{"formula": "a-SiOCN containing 11 at.% H (Si40O40N18C10H14 cell)", "case": "one HCl molecule, at one cell's bottleneck, in a ring of 8 Si, 1 C, 2 N and 5 O atoms, centred 2.19 Å from the nearest atom of the undisturbed glass, closest contact H to H 2.09 Å", "xc": "transition-state theory on r2SCAN+rVV10", "remark": "not checked against measurements; the glass is a bond-switching model; for the intact gas, which may also react with the glass; uncertain by an order of magnitude or more; a real film may be far more permeable", "log10(P in mol/m/s/Pa) for the given cell, dilute-gas regime, 200 °C": -20.9, "log10(P in mol/m/s/Pa) for the given cell, dilute-gas regime, 400 °C": -19.1}
{"formula": "amorphous SiO2 of low density", "case": "one H2 molecule", "xc": "transition-state theory on r2SCAN on r2SCAN+rVV10 geometries", "remark": "not checked against measurements; the glass is a bond-switching model; may be far too high, as there is hardly a barrier; uncertain by an order of magnitude or more; a real film may be far more permeable; in some cells the top is approximate, as no saddle converged, or one of the path's saddles is unconfirmed, so the barrier may be too low", "dilute-gas permeability at 25 °C (log10 of the value in mol/(m s Pa), median of 5 cells)": -13.3, "dilute-gas permeability at 200 °C (log10 of the value in mol/(m s Pa), median of 5 cells)": -12.8, "dilute-gas permeability at 400 °C (log10 of the value in mol/(m s Pa), median of 5 cells)": -12.5, "dilute-gas permeability at 900 °C (log10 of the value in mol/(m s Pa), median of 5 cells)": -12.1}
{"formula": "amorphous Al2SiO5", "case": "one N2 molecule, at one cell's bottleneck, in a ring of 2 Al, 3 Si and 5 O atoms, centred 1.59 Å from the nearest atom of the undisturbed glass, closest contact N to Al 2.05 Å", "xc": "transition-state theory on r2SCAN+rVV10", "remark": "not checked against measurements; a learned potential made the glass; uncertain by an order of magnitude or more; a real film may be far more permeable", "log10(P in mol/m/s/Pa) for the given cell, dilute-gas regime, 25 °C": -74.1, "log10(P in mol/m/s/Pa) for the given cell, dilute-gas regime, 200 °C": -52.7, "log10(P in mol/m/s/Pa) for the given cell, dilute-gas regime, 400 °C": -41.7, "log10(P in mol/m/s/Pa) for the given cell, dilute-gas regime, 900 °C": -30.6}
{"formula": "a-SiCN:H with 21 at.% H (modeled as Si46N32C26H28)", "case": "one NO molecule, at one cell's bottleneck, in a ring of 11 Si, 7 C and 4 N atoms, centred 1.89 Å from the nearest atom of the undisturbed glass, closest contact O to H 2.05 Å", "xc": "transition-state theory on r2SCAN+rVV10", "remark": "not checked against measurements; the glass is a bond-switching model; the search can miss sites where the gas takes an electron or reacts; for the intact gas, which may also react with the glass; uncertain by an order of magnitude or more; a real film may be far more permeable", "log10(P in mol/m/s/Pa) for the given cell, dilute-gas regime, 25 °C": -20.6, "log10(P in mol/m/s/Pa) for the given cell, dilute-gas regime, 200 °C": -18.6, "log10(P in mol/m/s/Pa) for the given cell, dilute-gas regime, 400 °C": -17.4}
{"formula": "amorphous carbon hydrogenated to 36 at.% H (model composition C96H54)", "case": "one CO2 molecule, at one cell's bottleneck, centred 1.79 Å from the nearest atom of the undisturbed glass, closest contact O to H 1.90 Å", "xc": "transition-state theory on r2SCAN+rVV10", "remark": "not checked against measurements; the glass is a bond-switching model; for the intact gas, which may also react with the glass; uncertain by an order of magnitude or more; a real film may be far more permeable", "log10(P in mol/m/s/Pa) for the given cell, dilute-gas regime, 200 °C": -28.3, "log10(P in mol/m/s/Pa) for the given cell, dilute-gas regime, 400 °C": -24.6}
{"formula": "borophosphosilicate glass (BPSG) with 3 B and 2 P atoms per 14 Si atoms (Si28B6P4O75 cell)", "case": "one He atom", "xc": "transition-state theory on PBE0-D3(BJ) on r2SCAN+rVV10 geometries", "remark": "not checked against measurements; the glass is a bond-switching model; uncertain by an order of magnitude or more; a real film may be far more permeable", "dilute-gas permeability at 25 °C (log10 of the value in mol/(m s Pa), median of 5 cells)": -16.2, "dilute-gas permeability at 200 °C (log10 of the value in mol/(m s Pa), median of 5 cells)": -14.9, "dilute-gas permeability at 400 °C (log10 of the value in mol/(m s Pa), median of 5 cells)": -14.3, "dilute-gas permeability at 900 °C (log10 of the value in mol/(m s Pa), median of 5 cells)": -13.7}
{"formula": "OSG (SiCOH) with one methyl group per three Si atoms (modeled as Si30C10O55H30)", "case": "one He atom, at one cell's bottleneck, in a ring of 9 Si and 9 O atoms, centred 2.13 Å from the nearest atom of the undisturbed glass, closest contact He to H 2.21 Å", "xc": "transition-state theory on r2SCAN+rVV10", "remark": "not checked against measurements; the glass is a bond-switching model; the top is approximate, as no saddle converged; uncertain by an order of magnitude or more; a real film may be far more permeable", "log10(P in mol/m/s/Pa) for the given cell, dilute-gas regime, 25 °C": -14.2, "log10(P in mol/m/s/Pa) for the given cell, dilute-gas regime, 200 °C": -13.8, "log10(P in mol/m/s/Pa) for the given cell, dilute-gas regime, 400 °C": -13.5}
{"formula": "Si27C18O45H54 model of porous organosilicate glass (SiCOH) with two methyls for every three silicon atoms", "case": "one HCl molecule, at one cell's bottleneck, centred 3.03 Å from the nearest atom of the undisturbed glass, closest contact H to H 2.36 Å", "xc": "transition-state theory on r2SCAN+rVV10", "remark": "not checked against measurements; the glass is a bond-switching model; the gas only turns or shifts at the saddle; the top is approximate, as no saddle converged; uncertain by an order of magnitude or more; a real film may be far more permeable", "log10(P in mol/m/s/Pa) for the given cell, dilute-gas regime, 200 °C": -11.3, "log10(P in mol/m/s/Pa) for the given cell, dilute-gas regime, 400 °C": -11.7}